formula & symmetry & case & theory & remark & result \\
\hline
wurtzite GaN & P63mc & Mn on Ga's site next to Si on Ga's site, charge +1, spin 2, about Cs symmetry, nucleus: Ga with 4 N at 1.94 to 1.95 Å, 3.2 Å from the atom with the most spin, mean of 2 alike & DD-PBE0 on HSE06 geometries & the sign means little, as η is near 1 & ⁶⁹Ga quadrupole coupling constant 4.17 MHz \\
β-gallium oxide & - & Ga-Mg pair (Ga(i)–Mg(Ga)), charge +1, spin 1/2, on the Ga site with 6 O at a mean 2.00 Å, about C1 symmetry, nucleus: Ga with 4 O at 1.82 to 2.02 Å and 1 Ga at 2.48 Å, part of the defect, 2.48 Å from the atom with the most spin & HSE06 & this charge is never the stable one & ⁶⁹Ga quadrupole coupling constant -28.4 MHz; nuclear quadrupole coupling asymmetry η 0.30; spin-up minus spin-down electron count in the atom's Voronoi cell 0.167 electrons; s-projected spin magnetization within the atom's PAW sphere 0.039 electrons; integrated p spin density inside the atomic PAW sphere 0.051 electrons; d-projected spin magnetization within the atom's PAW sphere 0.031 electrons \\